At the HISS level, S on Si's site near the interface of pseudomorphic Si0.75Ge0.25 on Si(001) (d = 2.1 Å from interface 1 into Si₀.₇₅Ge₀.₂₅, NN: 4 Si) (remark: one site in one model; shallow levels aren't counted) shows a thermodynamically stable charge state for E_F at the Si₀.₇₅Ge₀.₂₅ valence band maximum of 2 e and a stable defect charge state at E_F = E_C of Si₀.₇₅Ge₀.₂₅ of 0.00 e.